Calculated properties

| Formula | Symmetry | System | Theory | Remark | Result |
|---|---|---|---|---|---|
| gaseous VH(OEt)3 | - | name: triethoxohydridovanadium | ωB97M-V//ωB97X-D3(BJ) | not checked against measurements | vertical ionization potential 7.71 eV; AIE (cation rearranges) 6.09 eV; VEA 0.59 eV; EA_ad 1.63 eV; anion VDE 2.43 eV |
| W | Pm-3n | iridium hopping between interstitial positions | r2SCAN | not checked against measurements; activation energies built on it missed their lab check | E<sub>m</sub> (3D) 0.51 eV |
| clean C54-TiSi<sub>2</sub>(001) slab | - | surface Si atom (bonded to Si and 4 Ti, and to Zr of the adsorbate; level with the adsorbate-free surface's top heavy atom; one of 2 alike) beside reacted ZrCp(NMe2)3 (split into C9H17N2Zr (on Si and Ti) and C2H6N (on Ti)), coverage 0.64 per nm² | PBEsol ΔSCF on r2SCAN+rVV10 geometries | its lab check passed, but had no case like this; the thin slab distorts; the surface is metastable, as it has a lower form; other products may be lower | Si 2p3/2 core-level binding energy (CLBE, Fermi-level reference, aligned to one measured peak) 99.22 eV; Si 2p3/2 BE shift from the substrate signal 0.06 eV |
| monoclinic Ga<sub>2</sub>O<sub>3</sub> | - | nearest-neighbor Zr<sub>Ga</sub>–Vac<sub>Ga</sub> pair, on the Ga site with 4 O neighbours at a mean 1.84 Å and the Ga site with 4 O neighbours at a mean 1.84 Å, net spin 2 μB at charge 0 and 1 μB at charge -1 | HISS | it has rearranged away from the named sites; one charge is never the lowest (negative U); such values missed their lab check | PL FWHM (0 K, electron capture, initial charge 0) 0.58 eV |
| NbOI<sub>2</sub>-type monolayer NbOClBr oriented with Cl above and Br below | - | in a form with no polar shift, on its own relaxed lattice | LDA | not checked against measurements | relative energy vs. the polar state 0.37 meV per 8-atom cell |
| Bi_3 on Ru(0001) with 1 ML of H in fcc hollows | - | lowest form found, unreacted with the surface | RPBE | the same calculation in r2SCAN+rVV10 missed its lab check | per-atom atomization energy of the supported cluster, to free atoms and the bare surface 2.16 eV |
| RhSi | Pnma | Sb<sub>Rh</sub> | optB86b-vdW on r2SCAN geometries | not checked against measurements | solution energy of Sb relative to bulk Sb and bulk Rh 3.90 eV |
| amorphous indium-zinc oxide (2:1 In:Zn) | - | O atom (of a hydroxyl; neighbours Zn at 2.01 Å (which has 5 O), Zn at 2.15 Å (5 O), In at 2.19 Å (6 O); H at 0.965 Å; 0.96 Å from the defect) at interstitial H (charge -1; as a hydroxyl; nearest metals Zn at 2.4 Å, In at 2.5 Å, Zn at 2.8 Å, Zn at 2.8 Å and Zn at 2.9 Å) | HSE06 on r2SCAN geometries | such values missed their lab check; a learned potential made the glass; it may ionize in a larger cell; metals trap two of the electrons, and in HSE06 such forms are almost never as stable as charge +1; includes a lasting rearrangement of the glass | ¹⁷O quadrupolar coupling constant C_Q -7.49 MHz; asymmetry parameter of the nuclear quadrupole interaction 0.47 |